compound & case & method & remark & oxygen-17 quadrupolar coupling C_Q [MHz] & η$_Q$ \\
\hline
amorphous InGaZnO4 & O atom (bonded to 2 In and 2 Ga; 3.98 Å from the defect) at interstitial H (charge -1; as H on metal; nearest metals Ga at 1.8 Å, In at 2.0 Å, Ga at 2.9 Å, In at 2.9 Å and In at 3.0 Å) & r²SCAN & such values missed their lab check; a learned potential made the glass; usually not the lowest form at this charge; the sign means little, as η is near 1 & 2.65 & 0.94 \\